Calculated properties

1. C substituting for Si at the B20 CoSi(001)/O-terminated α-quartz SiO₂(0001) coincidence interface, minimum-energy site, areal solute density 1/1.54 nm⁻², commensurate 8:7 surface cells, θ = 0°, ε(SiO₂) = 2.9%, 1.8%: r2SCAN (remark: an idealized interface, with no sites tried inside the SiO2; the partner has distorted; the host has moments that may be an artifact; the interface was relaxed in a higher electronic state) nearest Co neighbor distance of the C solute 1.83 Å, nearest Si neighbor distance of the C solute 1.91 Å, QTAIM charge of the C solute -1.44 e, C solute Voronoi volume 9.6 Å3